Crystal; Symmetry; System; Theory; Average C 1s screening shift [eV]
Zn2H4C(CO3)(OH)2; Cmm2; element: C; r2SCAN; 2.04